| compound | case | functional | remark | result |
|---|---|---|---|---|
| Ti(0001)/4H-SiC(0001) contact with an interfacial H interstitial | 3.05×10¹⁴ cm⁻² | r²SCAN | an idealized interface; this method failed its lab check on Si and Ge | change in n-type Schottky barrier height (doped − undoped) -0.04 eV |
| amorphous Be0.6Sr0.4O1 on monolayer MoTe2 | - | r²SCAN | a learned potential made the glass; this method failed its lab check | dielectric layer mass density 3.636 g cm⁻³; electronic contribution to the insulator's dielectric constant 2.914 |